diffusion of sulfur in bulk iridium by rev-vdW-DF2 (remark: the same calculation in r2SCAN missed its lab check) => migration energy of the substitutional sulfur–iridium vacancy complex 1.92 eV
S diffusion along the coincidence interface of Ir(111) with bcc Ta(110), matched at 6:5 surface cells, rotated by 19.5°, Ta strained by 0.8% and -1.3% by r2SCAN (remark: this method missed its lab check; an idealized interface; metastable, as the host can rebuild around the defect; may depend on the cell's width) => E_m(S_Ir–V_Ir) along [-101] 2.13 eV, E_m(S_Ir–V_Ir) along [1-21] 2.13 eV